Relaxed structures from a DFT study of the ligand transfer F* + BCl3 → Cl* + BFCl2, which hands Cl to a top Al atom (originally bonded to 2 O and 2 F; already with 1 Cl in place of as many F) on fluorinated α-Al2O3(0001), with 10.2 F per nm²

They can include metastable forms and reference structures, such as a clean host or a free molecule. Learned potentials proposed many of the starting structures, and made any amorphous part.

A slab (Al56BCl4F27O70), relaxed in r2SCAN+rVV10 with the first 42 atoms held:
158
Lattice="12.5758 0 0 -6.2879 10.891 0 0 0 27.5" pbc="T T F"
F 8.126 1.446 6.001
F 3.639 3.002 6.001
F -0.848 4.56 6
F 7.23 6.113 6.001
F 2.74 7.672 6
F -1.755 9.225 6
F 6.331 10.783 6
Al 0.031 0.167 7.603
Al 8.114 1.724 7.604
Al 3.624 3.28 7.603
Al -0.867 4.836 7.604
Al 7.217 6.391 7.604
Al 2.726 7.947 7.604
Al -1.766 9.503 7.603
F 8.436 0.029 8.319
F 3.944 1.584 8.319
F -0.547 3.14 8.318
F 7.538 4.697 8.318
F 3.046 6.253 8.318
F -1.445 7.808 8.318
F 6.639 9.364 8.318
O 11.106 0.622 8.385
O 1.325 1.072 8.357
O 6.614 2.178 8.385
O 9.409 2.628 8.357
O 2.123 3.734 8.385
O 4.918 4.184 8.357
O -2.368 5.29 8.385
O 0.427 5.74 8.357
O 5.716 6.846 8.385
O -4.065 7.295 8.357
O 1.225 8.402 8.385
O 4.02 8.852 8.357
O -3.267 9.957 8.384
O -0.472 10.407 8.357
Al 5.508 1.033 9.221
Al 1.017 2.589 9.221
Al 9.102 4.145 9.221
Al 4.61 5.701 9.221
Al 0.118 7.257 9.221
Al -4.372 8.813 9.221
Al 3.712 10.369 9.221
Al 2.663 0.47 9.542
Al 10.747 2.026 9.543
Al 6.255 3.581 9.544
Al 1.765 5.138 9.543
Al -2.727 6.693 9.542
Al 5.357 8.249 9.543
Al 0.866 9.805 9.543
O 4.289 0.11 10.468
O 6.813 0.526 10.488
O 9.61 0.9 10.469
O -0.201 1.663 10.468
O 2.322 2.079 10.486
O 5.117 2.455 10.468
O 7.882 3.221 10.468
O 10.405 3.639 10.484
O 0.628 4.011 10.463
O 3.392 4.779 10.466
O 5.915 5.194 10.487
O 8.711 5.568 10.466
O -1.102 6.335 10.463
O 1.425 6.751 10.486
O 4.22 7.124 10.469
O 6.984 7.89 10.468
O -3.068 8.306 10.488
O -0.271 8.68 10.467
O 2.493 9.445 10.469
O 5.016 9.862 10.489
O -4.762 10.236 10.468
Al 0.016 0.01 11.296
Al 8.099 1.566 11.296
Al 3.605 3.123 11.295
Al -0.883 4.678 11.292
Al 7.2 6.233 11.294
Al 2.709 7.788 11.298
Al -1.781 9.345 11.295
Al 5.375 1.031 11.822
Al 0.885 2.588 11.823
Al 8.97 4.143 11.82
Al 4.473 5.698 11.823
Al -0.012 7.254 11.818
Al -4.504 8.81 11.821
Al 3.58 10.365 11.822
O 11.153 0.517 12.633
O 6.663 2.07 12.628
O -0.636 3.25 12.631
O 2.181 3.624 12.617
O 4.698 4.042 12.65
O -2.321 5.182 12.627
O 0.202 5.602 12.636
O 5.762 6.739 12.629
O 8.288 7.153 12.649
O -1.523 7.919 12.65
O 1.272 8.294 12.631
O -3.218 9.85 12.63
O 8.357 0.139 12.655
O 1.104 0.932 12.658
O 3.864 1.694 12.655
O 9.187 2.486 12.65
O 7.458 4.807 12.651
O 2.963 6.359 12.658
O 3.797 8.709 12.652
O 6.559 9.476 12.651
O -0.693 10.264 12.651
Al 2.731 0.572 13.582
Al 10.815 2.135 13.575
Al 6.322 3.681 13.579
Al 1.815 5.223 13.593
Al -2.657 6.789 13.575
Al 5.423 8.351 13.579
Al 0.932 9.904 13.582
Al 12.457 0.012 13.891
Al 7.967 1.562 13.891
Al 3.476 3.123 13.888
Al -1 4.668 13.885
Al 7.07 6.229 13.886
Al 2.576 7.779 13.892
Al -1.91 9.341 13.888
O 6.855 0.422 14.735
O 10.457 3.536 14.734
F 0.581 4.112 14.702
O 5.965 5.089 14.735
O 1.468 6.643 14.74
O -3.016 8.196 14.73
O 5.065 9.759 14.737
F 9.531 1.013 14.81
O -0.424 1.538 14.764
O 2.375 1.989 14.75
F 5.048 2.568 14.794
O 7.664 3.079 14.761
O 3.175 4.633 14.767
F 8.637 5.682 14.803
O -1.319 6.184 14.759
F 4.145 7.237 14.811
O 6.762 7.744 14.76
F -0.348 8.789 14.811
O 2.272 9.299 14.765
F -4.833 10.338 14.795
O -2.218 10.857 14.762
Al 5.358 0.872 15.532
Al 8.956 3.988 15.513
Al 4.465 5.541 15.516
Al -0.033 7.091 15.518
Al -4.516 8.642 15.508
Al 3.563 10.21 15.517
Al 0.891 2.318 15.62
F 0.674 3.474 16.977
F 8.918 4.264 17.119
F 4.443 5.786 17.127
F -0.055 7.323 17.13
F -4.517 8.878 17.12
F 3.553 10.477 17.124
Cl 1.096 0.964 17.465
Cl 5.316 1.184 17.571
B 0.524 2.672 18.316
Cl -1.188 2.629 18.717
Cl 1.724 3.25 19.453

A slab (Al56BCl4F27O70), relaxed in r2SCAN+rVV10 with the first 42 atoms held:
158
Lattice="12.5758 0 0 -6.2879 10.891 0 0 0 27.5" pbc="T T F"
F 8.126 1.446 6.001
F 3.639 3.002 6.001
F -0.848 4.56 6
F 7.23 6.113 6.001
F 2.74 7.672 6
F -1.755 9.225 6
F 6.331 10.783 6
Al 0.031 0.167 7.603
Al 8.114 1.724 7.604
Al 3.624 3.28 7.603
Al -0.867 4.836 7.604
Al 7.217 6.391 7.604
Al 2.726 7.947 7.604
Al -1.766 9.503 7.603
F 8.436 0.029 8.319
F 3.944 1.584 8.319
F -0.547 3.14 8.318
F 7.538 4.697 8.318
F 3.046 6.253 8.318
F -1.445 7.808 8.318
F 6.639 9.364 8.318
O 11.106 0.622 8.385
O 1.325 1.072 8.357
O 6.614 2.178 8.385
O 9.409 2.628 8.357
O 2.123 3.734 8.385
O 4.918 4.184 8.357
O -2.368 5.29 8.385
O 0.427 5.74 8.357
O 5.716 6.846 8.385
O -4.065 7.295 8.357
O 1.225 8.402 8.385
O 4.02 8.852 8.357
O -3.267 9.957 8.384
O -0.472 10.407 8.357
Al 5.508 1.033 9.221
Al 1.017 2.589 9.221
Al 9.102 4.145 9.221
Al 4.61 5.701 9.221
Al 0.118 7.257 9.221
Al -4.372 8.813 9.221
Al 3.712 10.369 9.221
Al 2.662 0.47 9.543
Al 10.748 2.025 9.542
Al 6.255 3.582 9.543
Al 1.765 5.138 9.542
Al -2.728 6.693 9.543
Al 5.358 8.249 9.542
Al 0.866 9.805 9.541
O 4.288 0.112 10.468
O 6.813 0.527 10.488
O 9.611 0.901 10.467
O -0.202 1.666 10.469
O 2.322 2.082 10.49
O 5.119 2.456 10.469
O 7.883 3.222 10.469
O 10.407 3.637 10.487
O 0.629 4.012 10.467
O 3.393 4.775 10.469
O 5.916 5.191 10.489
O 8.71 5.567 10.469
O -1.102 6.333 10.467
O 1.422 6.75 10.483
O 4.222 7.122 10.463
O 6.984 7.89 10.468
O -3.068 8.305 10.487
O -0.273 8.68 10.465
O 2.491 9.447 10.463
O 5.017 9.863 10.486
O -4.763 10.235 10.468
Al 0.014 0.009 11.298
Al 8.1 1.565 11.295
Al 3.609 3.121 11.3
Al -0.883 4.678 11.293
Al 7.198 6.234 11.299
Al 2.71 7.789 11.288
Al -1.784 9.346 11.293
Al 5.376 1.032 11.823
Al 0.887 2.586 11.821
Al 8.968 4.142 11.821
Al 4.478 5.698 11.824
Al -0.015 7.255 11.818
Al -4.51 8.809 11.824
Al 3.581 10.365 11.818
O 8.358 0.141 12.648
O 11.153 0.515 12.631
O 6.662 2.074 12.631
O 2.173 3.629 12.635
O -2.321 5.182 12.628
O 0.203 5.598 12.647
O 2.954 6.363 12.627
O 5.771 6.734 12.623
O 1.269 8.295 12.625
O 3.794 8.713 12.636
O -3.222 9.85 12.627
O -0.695 10.263 12.646
O 1.103 0.93 12.652
O 3.866 1.7 12.653
O 9.187 2.485 12.651
O -0.624 3.251 12.65
O 4.699 4.043 12.663
O 7.459 4.806 12.661
O 8.29 7.152 12.652
O -1.525 7.918 12.651
O 6.554 9.471 12.656
Al 2.729 0.574 13.578
Al 10.816 2.125 13.577
Al 6.325 3.683 13.589
Al 1.833 5.246 13.572
Al -2.661 6.793 13.578
Al 5.409 8.336 13.59
Al 0.934 9.903 13.571
Al 12.457 -0.001 13.893
Al 7.968 1.561 13.888
Al 3.48 3.127 13.9
Al -1.014 4.675 13.886
Al 7.068 6.232 13.895
Al 2.584 7.783 13.878
Al -1.916 9.34 13.886
O 6.859 0.418 14.72
O 2.37 1.984 14.738
O 10.456 3.531 14.729
O 1.471 6.648 14.73
F 4.15 7.219 14.708
O -3.021 8.199 14.733
O 5.058 9.754 14.738
F 9.53 1.009 14.812
O -0.422 1.52 14.765
F 5.041 2.546 14.826
O 7.663 3.074 14.769
F 0.552 4.129 14.8
O 3.175 4.661 14.763
O 5.967 5.095 14.754
F 8.635 5.676 14.817
O -1.322 6.188 14.76
O 6.766 7.748 14.765
F -0.353 8.79 14.81
O 2.269 9.296 14.756
F -4.84 10.348 14.81
O -2.224 10.858 14.751
Al 5.365 0.836 15.535
Al 0.866 2.438 15.511
Al 8.96 3.981 15.517
Al -0.03 7.097 15.512
Al -4.519 8.652 15.519
Al 3.556 10.203 15.515
Al 4.487 5.465 15.616
F 4.658 6.71 16.936
F 0.866 2.738 17.113
F 8.989 4.21 17.129
F -0.026 7.33 17.124
F -4.516 8.923 17.125
F 3.536 10.44 17.127
Cl 4.52 4.197 17.509
Cl 5.398 0.882 17.595
B 5.013 6.009 18.259
Cl 6.754 6.108 18.491
Cl 3.891 6.493 19.511

A slab (Al56BCl4F27O70), relaxed in r2SCAN+rVV10 with the first 42 atoms held:
158
Lattice="12.5758 0 0 -6.2879 10.891 0 0 0 27.5" pbc="T T F"
F 8.126 1.446 6.001
F 3.639 3.002 6.001
F -0.848 4.56 6
F 7.23 6.113 6.001
F 2.74 7.672 6
F -1.755 9.225 6
F 6.331 10.783 6
Al 0.031 0.167 7.603
Al 8.114 1.724 7.604
Al 3.624 3.28 7.603
Al -0.867 4.836 7.604
Al 7.217 6.391 7.604
Al 2.726 7.947 7.604
Al -1.766 9.503 7.603
F 8.436 0.029 8.319
F 3.944 1.584 8.319
F -0.547 3.14 8.318
F 7.538 4.697 8.318
F 3.046 6.253 8.318
F -1.445 7.808 8.318
F 6.639 9.364 8.318
O 11.106 0.622 8.385
O 1.325 1.072 8.357
O 6.614 2.178 8.385
O 9.409 2.628 8.357
O 2.123 3.734 8.385
O 4.918 4.184 8.357
O -2.368 5.29 8.385
O 0.427 5.74 8.357
O 5.716 6.846 8.385
O -4.065 7.295 8.357
O 1.225 8.402 8.385
O 4.02 8.852 8.357
O -3.267 9.957 8.384
O -0.472 10.407 8.357
Al 5.508 1.033 9.221
Al 1.017 2.589 9.221
Al 9.102 4.145 9.221
Al 4.61 5.701 9.221
Al 0.118 7.257 9.221
Al -4.372 8.813 9.221
Al 3.712 10.369 9.221
Al 2.661 0.469 9.544
Al 10.747 2.025 9.543
Al 6.255 3.582 9.542
Al 1.764 5.138 9.542
Al -2.727 6.693 9.542
Al 5.357 8.249 9.544
Al 0.867 9.805 9.543
O 4.289 0.109 10.467
O 6.814 0.526 10.486
O 9.612 0.899 10.467
O -0.202 1.664 10.47
O 2.321 2.08 10.487
O 5.118 2.456 10.466
O 7.881 3.223 10.466
O 10.406 3.638 10.485
O 0.627 4.01 10.464
O 3.391 4.779 10.467
O 5.915 5.195 10.489
O 8.711 5.568 10.467
O -1.101 6.334 10.464
O 1.424 6.75 10.487
O 4.221 7.124 10.469
O 6.982 7.89 10.471
O -3.068 8.305 10.487
O -0.27 8.68 10.465
O 2.494 9.445 10.469
O 5.017 9.86 10.491
O -4.765 10.235 10.471
Al 0.013 0.01 11.304
Al 8.1 1.566 11.294
Al 3.606 3.122 11.292
Al -0.883 4.677 11.291
Al 7.201 6.234 11.297
Al 2.71 7.789 11.297
Al -1.781 9.344 11.293
Al 5.377 1.03 11.82
Al 0.882 2.583 11.82
Al 8.967 4.142 11.819
Al 4.479 5.699 11.822
Al -0.012 7.254 11.817
Al -4.508 8.811 11.824
Al 3.58 10.365 11.824
O 8.355 0.139 12.649
O 11.156 0.513 12.634
O 3.864 1.695 12.648
O 6.662 2.072 12.625
O 9.186 2.488 12.645
O -0.631 3.25 12.647
O 2.17 3.623 12.621
O 4.696 4.041 12.647
O -2.323 5.184 12.624
O 0.202 5.598 12.641
O 5.761 6.741 12.637
O 8.286 7.154 12.65
O -1.522 7.92 12.644
O 1.274 8.294 12.627
O -3.22 9.851 12.629
O -0.693 10.264 12.646
O 1.102 0.928 12.657
O 7.457 4.809 12.652
O 2.967 6.363 12.652
O 3.8 8.708 12.657
O 6.559 9.475 12.667
Al 2.731 0.57 13.578
Al 10.809 2.126 13.582
Al 6.32 3.681 13.579
Al 1.825 5.235 13.574
Al -2.658 6.795 13.571
Al 5.42 8.352 13.595
Al 0.933 9.905 13.579
Al 12.456 0.007 13.908
Al 7.966 1.563 13.887
Al 3.476 3.114 13.884
Al -1.018 4.675 13.882
Al 7.068 6.23 13.894
Al 2.578 7.783 13.892
Al -1.907 9.344 13.885
O 6.856 0.423 14.729
O 2.369 1.975 14.736
O 10.452 3.537 14.732
O 3.163 4.628 14.748
O 5.959 5.088 14.736
O 1.468 6.643 14.73
O -3.014 8.199 14.719
F 9.542 1.023 14.778
O -0.419 1.531 14.767
F 5.044 2.567 14.793
O 7.662 3.079 14.76
F 0.555 4.135 14.771
F 8.633 5.682 14.806
O -1.321 6.19 14.755
F 4.142 7.227 14.823
O 6.766 7.747 14.774
F -0.347 8.791 14.805
O 2.27 9.298 14.76
O 5.051 9.763 14.756
F -4.843 10.338 14.833
O -2.216 10.859 14.757
Al 5.362 0.869 15.535
Al 0.872 2.449 15.51
Al 8.952 3.985 15.517
Al 4.452 5.522 15.512
Al -0.031 7.093 15.516
Al -4.503 8.643 15.514
Al 3.544 10.218 15.533
F 0.855 2.858 17.088
F 8.937 4.253 17.123
F 4.386 5.687 17.13
F -0.043 7.344 17.123
F -4.382 8.831 17.132
F 3.336 10.607 17.102
Cl 5.334 1.17 17.572
Cl 0.038 0.239 18.133
Cl 5.267 8.285 18.128
B 6.27 9.529 18.836
Cl 7.141 9.202 20.293

A slab (Al56BCl4F27O70), relaxed in r2SCAN+rVV10 with the first 42 atoms held:
158
Lattice="12.5758 0 0 -6.2879 10.891 0 0 0 27.5" pbc="T T F"
F 8.126 1.446 6.001
F 3.639 3.002 6.001
F -0.848 4.56 6
F 7.23 6.113 6.001
F 2.74 7.672 6
F -1.755 9.225 6
F 6.331 10.783 6
Al 0.031 0.167 7.603
Al 8.114 1.724 7.604
Al 3.624 3.28 7.603
Al -0.867 4.836 7.604
Al 7.217 6.391 7.604
Al 2.726 7.947 7.604
Al -1.766 9.503 7.603
F 8.436 0.029 8.319
F 3.944 1.584 8.319
F -0.547 3.14 8.318
F 7.538 4.697 8.318
F 3.046 6.253 8.318
F -1.445 7.808 8.318
F 6.639 9.364 8.318
O 11.106 0.622 8.385
O 1.325 1.072 8.357
O 6.614 2.178 8.385
O 9.409 2.628 8.357
O 2.123 3.734 8.385
O 4.918 4.184 8.357
O -2.368 5.29 8.385
O 0.427 5.74 8.357
O 5.716 6.846 8.385
O -4.065 7.295 8.357
O 1.225 8.402 8.385
O 4.02 8.852 8.357
O -3.267 9.957 8.384
O -0.472 10.407 8.357
Al 5.508 1.033 9.221
Al 1.017 2.589 9.221
Al 9.102 4.145 9.221
Al 4.61 5.701 9.221
Al 0.118 7.257 9.221
Al -4.372 8.813 9.221
Al 3.712 10.369 9.221
Al 2.663 0.47 9.542
Al 10.747 2.026 9.543
Al 6.255 3.581 9.544
Al 1.764 5.138 9.542
Al -2.727 6.693 9.542
Al 5.357 8.249 9.543
Al 0.867 9.805 9.542
O 4.289 0.11 10.468
O 6.814 0.526 10.488
O 9.61 0.9 10.469
O -0.201 1.664 10.468
O 2.322 2.079 10.487
O 5.118 2.455 10.468
O 7.882 3.222 10.468
O 10.405 3.638 10.485
O 0.628 4.011 10.464
O 3.392 4.779 10.466
O 5.915 5.193 10.487
O 8.712 5.568 10.466
O -1.102 6.335 10.464
O 1.425 6.751 10.486
O 4.22 7.124 10.469
O 6.984 7.89 10.468
O -3.068 8.306 10.488
O -0.27 8.68 10.466
O 2.493 9.445 10.469
O 5.016 9.862 10.489
O -4.762 10.236 10.468
Al 0.016 0.01 11.296
Al 8.099 1.566 11.296
Al 3.605 3.123 11.295
Al -0.883 4.678 11.293
Al 7.201 6.233 11.294
Al 2.709 7.788 11.298
Al -1.781 9.345 11.294
Al 5.375 1.031 11.821
Al 0.885 2.588 11.823
Al 8.971 4.142 11.82
Al 4.474 5.698 11.823
Al -0.013 7.253 11.818
Al -4.504 8.81 11.82
Al 3.58 10.365 11.821
O 11.153 0.517 12.633
O 6.663 2.069 12.628
O -0.636 3.25 12.633
O 2.181 3.623 12.618
O 4.699 4.042 12.65
O -2.32 5.182 12.629
O 0.203 5.602 12.637
O 5.762 6.738 12.629
O 8.289 7.153 12.649
O -1.523 7.919 12.649
O 1.272 8.294 12.63
O -3.219 9.851 12.629
O -0.694 10.265 12.65
O 8.357 0.139 12.654
O 1.103 0.933 12.658
O 3.864 1.694 12.655
O 9.187 2.486 12.65
O 7.459 4.807 12.651
O 2.962 6.359 12.658
O 3.798 8.708 12.652
O 6.559 9.477 12.651
Al 2.73 0.573 13.583
Al 10.814 2.134 13.576
Al 6.323 3.68 13.579
Al 1.816 5.223 13.593
Al -2.656 6.789 13.575
Al 5.423 8.351 13.578
Al 0.932 9.904 13.581
Al 12.456 0.012 13.891
Al 7.968 1.561 13.891
Al 3.477 3.123 13.887
Al -1 4.668 13.888
Al 7.07 6.228 13.886
Al 2.576 7.779 13.891
Al -1.911 9.341 13.886
O 6.855 0.421 14.735
O 10.456 3.536 14.736
F 0.582 4.113 14.706
O 5.965 5.089 14.735
O 1.468 6.644 14.74
O -3.016 8.197 14.73
O 5.065 9.759 14.737
F 9.531 1.012 14.811
O -0.425 1.537 14.765
O 2.374 1.99 14.75
F 5.047 2.566 14.796
O 7.664 3.077 14.761
O 3.176 4.634 14.766
F 8.637 5.682 14.803
O -1.318 6.185 14.76
F 4.145 7.237 14.811
O 6.762 7.744 14.76
F -0.348 8.792 14.806
O 2.273 9.299 14.763
F -4.833 10.337 14.795
O -2.219 10.857 14.762
Al 5.359 0.869 15.533
Al 8.954 3.988 15.514
Al 4.466 5.541 15.515
Al -0.032 7.095 15.517
Al -4.516 8.642 15.508
Al 3.563 10.209 15.517
Al 0.889 2.319 15.62
F 0.641 3.461 16.984
F 8.907 4.264 17.119
F 4.442 5.789 17.125
F -0.052 7.352 17.125
F -4.517 8.875 17.12
F 3.551 10.469 17.125
Cl 1.105 0.957 17.461
Cl 5.315 1.18 17.572
B 0.464 2.637 18.31
Cl -1.261 2.55 18.649
Cl 1.604 3.229 19.5

A slab (Al56BCl4F27O70), relaxed in r2SCAN+rVV10 with the first 42 atoms held:
158
Lattice="12.5758 0 0 -6.2879 10.891 0 0 0 27.5" pbc="T T F"
F 8.126 1.446 6.001
F 3.639 3.002 6.001
F -0.848 4.56 6
F 7.23 6.113 6.001
F 2.74 7.672 6
F -1.755 9.225 6
F 6.331 10.783 6
Al 0.031 0.167 7.603
Al 8.114 1.724 7.604
Al 3.624 3.28 7.603
Al -0.867 4.836 7.604
Al 7.217 6.391 7.604
Al 2.726 7.947 7.604
Al -1.766 9.503 7.603
F 8.436 0.029 8.319
F 3.944 1.584 8.319
F -0.547 3.14 8.318
F 7.538 4.697 8.318
F 3.046 6.253 8.318
F -1.445 7.808 8.318
F 6.639 9.364 8.318
O 11.106 0.622 8.385
O 1.325 1.072 8.357
O 6.614 2.178 8.385
O 9.409 2.628 8.357
O 2.123 3.734 8.385
O 4.918 4.184 8.357
O -2.368 5.29 8.385
O 0.427 5.74 8.357
O 5.716 6.846 8.385
O -4.065 7.295 8.357
O 1.225 8.402 8.385
O 4.02 8.852 8.357
O -3.267 9.957 8.384
O -0.472 10.407 8.357
Al 5.508 1.033 9.221
Al 1.017 2.589 9.221
Al 9.102 4.145 9.221
Al 4.61 5.701 9.221
Al 0.118 7.257 9.221
Al -4.372 8.813 9.221
Al 3.712 10.369 9.221
Al 2.663 0.47 9.542
Al 10.747 2.026 9.541
Al 6.255 3.581 9.543
Al 1.765 5.137 9.543
Al -2.727 6.693 9.542
Al 5.358 8.249 9.543
Al 0.865 9.805 9.543
O 4.29 0.111 10.465
O 6.813 0.526 10.487
O 9.61 0.9 10.466
O -0.204 1.668 10.464
O 2.322 2.083 10.485
O 5.118 2.456 10.468
O 7.882 3.223 10.467
O 10.406 3.638 10.488
O 0.628 4.013 10.467
O 3.391 4.778 10.469
O 5.915 5.194 10.489
O 8.712 5.568 10.468
O -1.1 6.333 10.469
O 1.424 6.749 10.489
O 4.221 7.123 10.469
O 6.985 7.887 10.468
O -3.067 8.302 10.487
O -0.272 8.679 10.468
O 2.492 9.445 10.469
O 5.015 9.862 10.485
O -4.761 10.234 10.464
Al 0.015 0.011 11.292
Al 8.098 1.566 11.293
Al 3.607 3.12 11.297
Al -0.883 4.677 11.295
Al 7.202 6.233 11.296
Al 2.71 7.79 11.297
Al -1.785 9.346 11.295
Al 5.372 1.03 11.823
Al 0.885 2.586 11.818
Al 8.97 4.143 11.82
Al 4.478 5.698 11.822
Al -0.014 7.254 11.821
Al -4.505 8.811 11.823
Al 3.581 10.366 11.82
O 8.356 0.139 12.65
O 11.154 0.513 12.628
O 1.1 0.934 12.636
O 6.661 2.072 12.626
O 9.187 2.486 12.648
O 2.17 3.627 12.63
O -2.321 5.184 12.629
O 5.763 6.741 12.634
O 1.273 8.292 12.631
O 6.551 9.473 12.634
O -3.208 9.847 12.617
O -0.691 10.264 12.648
O 3.86 1.691 12.653
O -0.625 3.252 12.65
O 4.696 4.041 12.65
O 7.457 4.809 12.651
O 0.205 5.597 12.653
O 2.968 6.363 12.655
O 8.289 7.156 12.658
O -1.524 7.917 12.658
O 3.797 8.71 12.652
Al 2.715 0.556 13.59
Al 10.817 2.12 13.576
Al 6.32 3.683 13.578
Al 1.832 5.236 13.581
Al -2.661 6.796 13.584
Al 5.426 8.358 13.577
Al 0.933 9.905 13.579
Al 12.475 0.001 13.887
Al 7.967 1.562 13.884
Al 3.475 3.111 13.89
Al -1.014 4.672 13.888
Al 7.067 6.235 13.892
Al 2.58 7.785 13.892
Al -1.912 9.348 13.887
O 6.859 0.423 14.731
O 2.367 1.976 14.736
O 10.458 3.527 14.732
O 5.964 5.091 14.737
O 1.47 6.643 14.739
O 5.066 9.76 14.735
F -4.805 10.337 14.706
F 9.535 1.017 14.798
O -0.419 1.517 14.759
F 5.046 2.567 14.801
O 7.66 3.076 14.758
F 0.55 4.123 14.812
O 3.172 4.63 14.762
F 8.641 5.669 14.795
O -1.324 6.187 14.766
F 4.142 7.235 14.814
O 6.763 7.76 14.765
O -3.015 8.216 14.751
F -0.345 8.792 14.805
O 2.274 9.302 14.762
O -2.21 10.861 14.76
Al 5.365 0.87 15.532
Al 0.868 2.424 15.517
Al 8.957 3.973 15.509
Al 4.462 5.539 15.518
Al -0.032 7.099 15.514
Al 3.565 10.214 15.513
Al -4.501 8.546 15.62
F -4.778 9.686 16.983
F 0.855 2.677 17.126
F 8.954 4.206 17.122
F 4.446 5.787 17.128
F -0.07 7.359 17.122
F 3.513 10.514 17.113
Cl 8.305 7.192 17.464
Cl 5.332 1.143 17.576
B -4.971 8.859 18.3
Cl 5.874 8.728 18.594
Cl -3.879 9.471 19.524

A slab (Al56BCl4F27O70), relaxed in r2SCAN+rVV10 with the first 42 atoms held:
158
Lattice="12.5758 0 0 -6.2879 10.891 0 0 0 27.5" pbc="T T F"
F 8.126 1.446 6.001
F 3.639 3.002 6.001
F -0.848 4.56 6
F 7.23 6.113 6.001
F 2.74 7.672 6
F -1.755 9.225 6
F 6.331 10.783 6
Al 0.031 0.167 7.603
Al 8.114 1.724 7.604
Al 3.624 3.28 7.603
Al -0.867 4.836 7.604
Al 7.217 6.391 7.604
Al 2.726 7.947 7.604
Al -1.766 9.503 7.603
F 8.436 0.029 8.319
F 3.944 1.584 8.319
F -0.547 3.14 8.318
F 7.538 4.697 8.318
F 3.046 6.253 8.318
F -1.445 7.808 8.318
F 6.639 9.364 8.318
O 11.106 0.622 8.385
O 1.325 1.072 8.357
O 6.614 2.178 8.385
O 9.409 2.628 8.357
O 2.123 3.734 8.385
O 4.918 4.184 8.357
O -2.368 5.29 8.385
O 0.427 5.74 8.357
O 5.716 6.846 8.385
O -4.065 7.295 8.357
O 1.225 8.402 8.385
O 4.02 8.852 8.357
O -3.267 9.957 8.384
O -0.472 10.407 8.357
Al 5.508 1.033 9.221
Al 1.017 2.589 9.221
Al 9.102 4.145 9.221
Al 4.61 5.701 9.221
Al 0.118 7.257 9.221
Al -4.372 8.813 9.221
Al 3.712 10.369 9.221
Al 2.662 0.47 9.544
Al 10.748 2.026 9.541
Al 6.254 3.58 9.545
Al 1.765 5.137 9.543
Al -2.727 6.694 9.542
Al 5.357 8.249 9.542
Al 0.866 9.805 9.542
O 4.287 0.111 10.47
O 6.812 0.526 10.486
O 9.612 0.9 10.464
O -0.201 1.665 10.469
O 2.322 2.081 10.492
O 5.115 2.455 10.471
O 7.882 3.222 10.466
O 10.407 3.638 10.485
O 0.629 4.011 10.466
O 3.391 4.776 10.471
O 5.914 5.192 10.488
O 8.711 5.568 10.466
O -1.102 6.335 10.464
O 1.424 6.75 10.485
O 4.22 7.122 10.466
O 6.984 7.89 10.468
O -3.068 8.307 10.489
O -0.271 8.68 10.466
O 2.493 9.445 10.465
O 5.018 9.861 10.487
O -4.762 10.236 10.469
Al 0.015 0.01 11.297
Al 8.1 1.565 11.29
Al 3.605 3.122 11.306
Al -0.882 4.678 11.291
Al 7.2 6.234 11.294
Al 2.71 7.788 11.293
Al -1.781 9.346 11.297
Al 5.371 1.032 11.825
Al 0.886 2.585 11.823
Al 8.969 4.142 11.818
Al 4.476 5.695 11.822
Al -0.015 7.255 11.818
Al -4.503 8.812 11.823
Al 3.582 10.364 11.817
O 8.36 0.14 12.641
O 11.155 0.513 12.626
O 6.661 2.074 12.624
O 9.187 2.486 12.644
O -0.629 3.25 12.645
O 2.174 3.623 12.634
O 7.458 4.807 12.649
O -2.323 5.184 12.624
O 0.202 5.601 12.639
O 5.763 6.736 12.626
O 8.289 7.153 12.648
O -1.525 7.921 12.65
O 1.272 8.295 12.624
O 3.797 8.708 12.645
O -3.222 9.855 12.639
O -0.698 10.264 12.646
O 1.105 0.93 12.66
O 3.861 1.695 12.67
O 4.695 4.039 12.657
O 2.964 6.361 12.651
O 6.56 9.474 12.654
Al 2.725 0.573 13.602
Al 10.811 2.125 13.575
Al 6.324 3.68 13.578
Al 1.825 5.236 13.582
Al -2.66 6.796 13.577
Al 5.42 8.346 13.578
Al 0.935 9.906 13.567
Al 12.459 0.002 13.891
Al 7.969 1.563 13.881
Al 3.475 3.117 13.91
Al -1.018 4.677 13.88
Al 7.07 6.226 13.886
Al 2.576 7.785 13.887
Al -1.912 9.347 13.894
O 6.86 0.418 14.702
O 10.455 3.534 14.729
F 0.566 4.141 14.748
O 5.964 5.085 14.733
O 1.467 6.648 14.732
O -3.02 8.201 14.732
O 5.06 9.754 14.733
F 9.533 1.014 14.796
O -0.429 1.516 14.76
O 2.349 1.988 14.766
F 5.035 2.554 14.835
O 7.664 3.076 14.757
O 3.173 4.64 14.771
F 8.635 5.679 14.803
O -1.322 6.19 14.757
F 4.145 7.239 14.793
O 6.758 7.74 14.755
F -0.349 8.792 14.804
O 2.272 9.302 14.756
F -4.841 10.339 14.823
O -2.214 10.863 14.778
Al 5.387 0.851 15.547
Al 0.834 2.451 15.519
Al 8.955 3.981 15.516
Al 4.468 5.549 15.514
Al -0.033 7.097 15.517
Al -4.523 8.634 15.514
Al 3.56 10.211 15.513
F 0.539 2.963 17.048
F 8.93 4.249 17.121
F 4.486 5.875 17.111
F -0.05 7.362 17.123
F -4.537 8.81 17.132
F 3.551 10.493 17.116
Cl 5.635 1.016 17.584
Cl 2.109 0.655 18.136
Cl 3.213 3.468 18.459
B 2.094 2.219 18.942
Cl 1.041 2.466 20.291
